First-principles data

| Compound | Space group | observed | Method | Remark | Energy of formation [eV per atom] |
|---|---|---|---|---|---|
| CrPd$_2$NiB$_2$ | C222, orthorhombic | - | GGA-PBE | - | 0.00 |
| Ni$_2$Si (dinickel silicide) | Pnma, orthorhombic | formation enthalpy -33.6 kcal/mol (δ, orthorhombic) | GGA-PBE | doubtful: it includes the strain energy of another functional's geometry | -0.53 |
| CuGa$_5$Se$_8$ | F$\bar{4}$3m, cubic | - | r²SCAN | - | -0.53 |
| Ga4TeSeS2 | P3m1 | - | PBE+D3(BJ) | - | -0.53 |